TaReS2Se2 (space group P3m1)
functional: PBE+D3(BJ)
theoretical density: 8.567 g/cm³
average distance from each atom to its closest neighbor: 2.468 angstrom
unit cell dimension a: 3.319 angstrom
c-axis length: 23.95 angstrom
mean distance between the rhenium site and the 6 closest atoms: 2.459 angstrom

Ti₂SrCaO₆ (space group Pmm2), biaxial ε_∥ = -1.5%, (001) plane
functional: DFT-r2SCAN
cell volume per atom: 11.8 A^3/atom